First-principles data

When Ca9Sb3N2 (space group P-3m1, No. 164) is calculated with r2SCAN+rVV10, the interband ε2 (3 eV) is 7.8 and the interband ε2 (5 eV) is 8.0.